DFT results

- a-InGaZnO (In:Ga:Zn = 3:2:1), O atom (bonded to 2 In and 1 Ga at 2.00 to 2.18 Å), non-defective cell, melt-quench realization 8: LAK on r2SCAN geometries (remark: such values missed their lab check; a learned potential made the glass) ¹⁷O quadrupolar coupling constant C_Q 4.59 MHz
- amorphous Ga-Zn oxide (Ga:Zn = 2:1), O atom (bonded to 2 Ga and 2 Zn; 3.73 Å from the defect) at an O vacancy holding two H (charge 0; as two H on metals; the missing O was bonded to 2 Ga and 1 Zn; nearest metals Ga at 1.7 Å, Ga at 1.9 Å, Zn at 2.0 Å, Zn at 3.0 Å and Ga at 3.1 Å): r²SCAN (remark: such values missed their lab check; a learned potential made the glass) ¹⁷O quadrupolar coupling constant C_Q 2.80 MHz, quadrupole asymmetry parameter η 0.73
- glassy InGaZnO4, O atom (bonded to 1 In, 1 Ga and 2 Zn; to 1 In, 1 Ga and 1 Zn without the defect; 2.89 Å from the defect) at an O vacancy with one H 2.1 Å away (charge -1; as H on metal; the missing O was bonded to 1 Ga and 2 Zn; the metals nearest to the vacant site are Zn at 1.4 Å, Ga at 1.6 Å, Zn at 2.8 Å, Zn at 3.4 Å and Zn at 3.6 Å): HSE06 on r2SCAN geometries (remark: such values missed their lab check; a learned potential made the glass; metals trap two of the electrons, and in HSE06 such forms are almost never as stable as charge +1) ¹⁷O quadrupolar coupling constant C_Q 4.20 MHz
- a-InGaZnO (In:Ga:Zn = 2:3:1), O atom (bonded to 3 Ga; 1.94 Å from the defect) at interstitial H (charge +1; as a hydroxyl; nearest metals Ga at 2.4 Å, Ga at 2.6 Å, In at 2.7 Å, Ga at 2.8 Å and Ga at 3.0 Å): HSE06 on r2SCAN geometries (remark: such values missed their lab check; a learned potential made the glass) ¹⁷O quadrupolar coupling constant C_Q 4.80 MHz
- amorphous GaZnO_x (Ga/Zn = 5/1), O atom (bonded to 3 Ga; 3.33 Å from the defect) at interstitial H (charge +1; as a hydroxyl; nearest metals Ga at 2.3 Å, Zn at 2.4 Å, Zn at 2.8 Å, Ga at 3.0 Å and Ga at 3.3 Å): HSE06 on r2SCAN geometries (remark: such values missed their lab check; a learned potential made the glass) ¹⁷O quadrupolar coupling constant C_Q 5.65 MHz
- amorphous InGaO_x (In/Ga = 1/5), O atom (bonded to 2 In and 2 Ga; 3.84 Å from the defect) at interstitial H (charge -1; as a hydroxyl; nearest metals Ga at 2.2 Å, Ga at 2.3 Å, Ga at 2.3 Å, Ga at 2.6 Å and Ga at 2.7 Å): r²SCAN (remark: such values missed their lab check; a learned potential made the glass; metals trap two of the electrons, and in HSE06 such forms are almost never as stable as charge +1; includes a lasting rearrangement of the glass) ¹⁷O quadrupolar coupling constant C_Q 3.67 MHz, quadrupole asymmetry parameter η 0.73
- amorphous InGaO_x (In/Ga = 2/1), O atom (bonded to 4 In; 1.94 Å from the defect) at an O vacancy (charge +2; the missing O was bonded to 2 In and 1 Ga; nearest metals In at 2.0 Å, In at 2.1 Å, Ga at 2.4 Å, In at 2.9 Å and Ga at 3.4 Å): LAK on r2SCAN geometries (remark: such values missed their lab check; a learned potential made the glass; includes a lasting rearrangement of the glass) ¹⁷O quadrupolar coupling constant C_Q -2.18 MHz
- amorphous InGaO_x (In/Ga = 1/2), O atom (bonded to 2 In and 1 Ga; 3.76 Å from the defect) at interstitial H (charge -1; as H on metal; nearest metals Ga at 1.8 Å, In at 2.1 Å, In at 2.4 Å, In at 3.3 Å and Ga at 3.5 Å): LAK on r2SCAN geometries (remark: such values missed their lab check; a learned potential made the glass; usually not the lowest form at this charge; includes a lasting rearrangement of the glass) ¹⁷O quadrupolar coupling constant C_Q 4.90 MHz
- amorphous In-Ga-Zn oxide (In:Ga:Zn = 1:4:1), O atom (bonded to 1 In and 2 Ga; 3.27 Å from the defect) at interstitial H (charge +1; as a hydroxyl; nearest metals Ga at 2.5 Å, Ga at 2.6 Å, Ga at 2.6 Å, Ga at 3.1 Å and Ga at 3.2 Å): HSE06 on r2SCAN geometries (remark: such values missed their lab check; a learned potential made the glass) ¹⁷O quadrupolar coupling constant C_Q 4.48 MHz
- a-InGaZnO (In:Ga:Zn = 3:1:1), O atom (bonded to 3 In and 1 Zn; 2.84 Å from the defect) at an O vacancy (charge 0; the missing O was bonded to 2 In and 2 Zn; nearest metals Zn at 1.6 Å, Zn at 1.8 Å, In at 1.8 Å, In at 2.5 Å and Zn at 3.7 Å): LAK on r2SCAN geometries (remark: such values missed their lab check; a learned potential made the glass) ¹⁷O quadrupolar coupling constant C_Q 2.52 MHz